Simulation summary

Within r2SCAN+rVV10, the ligand transfer F* + Zn(acac)2 → acac* + ZnF(acac), which hands acac to the added Al atom (originally bonded to 5 F) on α-AlF3(01-12) with one extra AlF3 formula unit (lateral cell area of 1.92 nm²) (remark: not checked against measurements) is found to have an energy of the most strongly bound state found (relative to the separated reactants) of -2.96 eV.